Q: What does HSE06 with spin–orbit coupling give for electrons in InGeS3 (space group P-31m)?
A: The Seebeck coefficient (1e+18 cm⁻³ doping, 600 K) is -383 μV K⁻¹, the Seebeck coefficient (1e+19 cm⁻³ doping, 600 K) is -195 μV K⁻¹ and the Seebeck coefficient (1e+20 cm⁻³ doping, 600 K) is -63 μV K⁻¹.

Task: estimate the HSE06 with spin–orbit coupling result for CB electrons in triclinic SnP2O7 (tin(IV) pyrophosphate) (space group P-1).
Answer: Seebeck coefficient (1e+18 cm⁻³ doping, 600 K) -529 μV K⁻¹, Seebeck coefficient (1e+19 cm⁻³ doping, 600 K) -333 μV K⁻¹, Seebeck coefficient (1e+20 cm⁻³ doping, 600 K) -152 μV K⁻¹ and Seebeck coefficient (1e+21 cm⁻³ doping, 600 K) -36 μV K⁻¹

Q: What does r²SCAN with spin–orbit coupling give for holes in Cd4TeSeS2 (space group I-42m) (remark: The undoped crystal's own electrons and holes change the coefficient by 10 μV/K or more up to 10¹⁸ per cm³ at 900 K, and the second set's often at heavier doping and lower temperature too. Those values hang on the gap, and on giving electrons and holes the same relaxation time. r2SCAN usually makes a gap too narrow. HSE06 gives these bands a gap of 1.44 eV)?
A: The Seebeck coefficient (1e+18 cm⁻³ doping, 600 K) is 609 μV K⁻¹, the Seebeck coefficient (1e+19 cm⁻³ doping, 600 K) is 413 μV K⁻¹, the Seebeck coefficient (1e+20 cm⁻³ doping, 600 K) is 235 μV K⁻¹ and the Seebeck coefficient (1e+21 cm⁻³ doping, 600 K) is 105 μV K⁻¹.

Task: estimate the HSE06 with spin–orbit coupling result for CB electrons in trigonal Na3RhCl6 (sodium hexachlororhodate(III)) (space group P-31c).
Answer: Seebeck coefficient (1e+18 cm⁻³ doping, 600 K) -758 μV K⁻¹, Seebeck coefficient (1e+19 cm⁻³ doping, 600 K) -559 μV K⁻¹, Seebeck coefficient (1e+20 cm⁻³ doping, 600 K) -361 μV K⁻¹ and Seebeck coefficient (1e+21 cm⁻³ doping, 600 K) -163 μV K⁻¹

Q: What does r²SCAN with spin–orbit coupling give for CB electrons in orthorhombic NbVO5 (space group Pnma)?
A: The Seebeck coefficient (1e+18 cm⁻³ doping, 600 K) is -609 μV K⁻¹, the Seebeck coefficient (1e+19 cm⁻³ doping, 600 K) is -412 μV K⁻¹, the Seebeck coefficient (1e+20 cm⁻³ doping, 600 K) is -223 μV K⁻¹ and the Seebeck coefficient (1e+21 cm⁻³ doping, 600 K) is -88 μV K⁻¹.

Q: What does r²SCAN with spin–orbit coupling give for electrons in Na4OBr2 (space group I4/mmm)?
A: The Seebeck coefficient (1e+18 cm⁻³ doping, 600 K) is -445 μV K⁻¹, the Seebeck coefficient (1e+19 cm⁻³ doping, 600 K) is -252 μV K⁻¹ and the Seebeck coefficient (1e+20 cm⁻³ doping, 600 K) is -92 μV K⁻¹.

Task: estimate the HSE06 with spin–orbit coupling result for CB electrons in tetragonal Al2WO6 (space group P42/mnm).
Answer: Seebeck coefficient (1e+18 cm⁻³ doping, 600 K) -599 μV K⁻¹, Seebeck coefficient (1e+19 cm⁻³ doping, 600 K) -402 μV K⁻¹, Seebeck coefficient (1e+20 cm⁻³ doping, 600 K) -212 μV K⁻¹ and Seebeck coefficient (1e+21 cm⁻³ doping, 600 K) -71 μV K⁻¹

Task: estimate the r²SCAN with spin–orbit coupling result for CB electrons in monoclinic BiS2 (bismuth disulfide) (space group P21) (remark: The undoped crystal's own electrons and holes change the coefficient by 10 μV/K or more up to 10¹⁹ per cm³ at 900 K, and the second set's often at heavier doping and lower temperature too. Those values hang on the gap, and on giving electrons and holes the same relaxation time. r2SCAN usually makes a gap too narrow. HSE06 gives these bands a gap of 0.96 eV).
Answer: Seebeck coefficient (1e+18 cm⁻³ doping, 600 K) -494 μV K⁻¹, Seebeck coefficient (1e+19 cm⁻³ doping, 600 K) -310 μV K⁻¹, Seebeck coefficient (1e+20 cm⁻³ doping, 600 K) -154 μV K⁻¹ and Seebeck coefficient (1e+21 cm⁻³ doping, 600 K) -70 μV K⁻¹

Q: What does r²SCAN with spin–orbit coupling give for positive charge carriers (holes) in orthorhombic YCuSnSeS2 (space group Cmcm) (remark: The undoped crystal's own electrons and holes change the coefficient by 10 μV/K or more up to 10¹⁸ per cm³ at 900 K, and the second set's often at heavier doping and lower temperature too. Those values hang on the gap, and on giving electrons and holes the same relaxation time. r2SCAN usually makes a gap too narrow. HSE06 gives these bands a gap of 1.69 eV)?
A: The Seebeck coefficient (1e+18 cm⁻³ doping, 600 K) is 708 μV K⁻¹, the Seebeck coefficient (1e+19 cm⁻³ doping, 600 K) is 510 μV K⁻¹, the Seebeck coefficient (1e+20 cm⁻³ doping, 600 K) is 312 μV K⁻¹ and the Seebeck coefficient (1e+21 cm⁻³ doping, 600 K) is 118 μV K⁻¹.

Task: estimate the r²SCAN with spin–orbit coupling result for CB electrons in cubic Ba2YAuO6 (space group Fm-3m).
Answer: Seebeck coefficient (1e+18 cm⁻³ doping, 600 K) -723 μV K⁻¹, Seebeck coefficient (1e+19 cm⁻³ doping, 600 K) -525 μV K⁻¹, Seebeck coefficient (1e+20 cm⁻³ doping, 600 K) -328 μV K⁻¹ and Seebeck coefficient (1e+21 cm⁻³ doping, 600 K) -144 μV K⁻¹

Q: What does r²SCAN with spin–orbit coupling give for electrons in S (space group P3221)?
A: The Seebeck coefficient (1e+18 cm⁻³ doping, 600 K) is -665 μV K⁻¹, the Seebeck coefficient (1e+19 cm⁻³ doping, 600 K) is -467 μV K⁻¹, the Seebeck coefficient (1e+20 cm⁻³ doping, 600 K) is -271 μV K⁻¹ and the Seebeck coefficient (1e+21 cm⁻³ doping, 600 K) is -94 μV K⁻¹.

Q: What does r²SCAN with spin–orbit coupling give for CB electrons in triclinic Sc11Nb3O24 (space group P1) (remark: The electrons are so heavy that they may hop rather than move in bands, which the calculation assumes)?
A: The Seebeck coefficient (1e+18 cm⁻³ doping, 600 K) is -759 μV K⁻¹, the Seebeck coefficient (1e+19 cm⁻³ doping, 600 K) is -560 μV K⁻¹, the Seebeck coefficient (1e+20 cm⁻³ doping, 600 K) is -362 μV K⁻¹ and the Seebeck coefficient (1e+21 cm⁻³ doping, 600 K) is -161 μV K⁻¹.

Task: estimate the r²SCAN with spin–orbit coupling result for CB electrons in cubic Cs2NaTlF6 (space group Fm-3m).
Answer: Seebeck coefficient (1e+18 cm⁻³ doping, 600 K) -554 μV K⁻¹, Seebeck coefficient (1e+19 cm⁻³ doping, 600 K) -358 μV K⁻¹, Seebeck coefficient (1e+20 cm⁻³ doping, 600 K) -173 μV K⁻¹ and Seebeck coefficient (1e+21 cm⁻³ doping, 600 K) -49 μV K⁻¹

Task: estimate the r²SCAN with spin–orbit coupling result for positive charge carriers (holes) in monoclinic ordered Ba0.25Sr0.75ZrO3 (space group Pm).
Answer: Seebeck coefficient (1e+18 cm⁻³ doping, 600 K) 843 μV K⁻¹, Seebeck coefficient (1e+19 cm⁻³ doping, 600 K) 645 μV K⁻¹, Seebeck coefficient (1e+20 cm⁻³ doping, 600 K) 447 μV K⁻¹ and Seebeck coefficient (1e+21 cm⁻³ doping, 600 K) 250 μV K⁻¹

Q: What does r²SCAN with spin–orbit coupling give for electrons in Mg2HgSe3 (space group Cc)?
A: The Seebeck coefficient (1e+18 cm⁻³ doping, 600 K) is -372 μV K⁻¹, the Seebeck coefficient (1e+19 cm⁻³ doping, 600 K) is -186 μV K⁻¹ and the Seebeck coefficient (1e+20 cm⁻³ doping, 600 K) is -60 μV K⁻¹.

Q: What does HSE06 with spin–orbit coupling give for positive charge carriers (holes) in monoclinic ordered WSe0.5S1.5 (space group Pm)?
A: The Seebeck coefficient (1e+18 cm⁻³ doping, 600 K) is 531 μV K⁻¹, the Seebeck coefficient (1e+19 cm⁻³ doping, 600 K) is 334 μV K⁻¹, the Seebeck coefficient (1e+20 cm⁻³ doping, 600 K) is 155 μV K⁻¹ and the Seebeck coefficient (1e+21 cm⁻³ doping, 600 K) is 65 μV K⁻¹.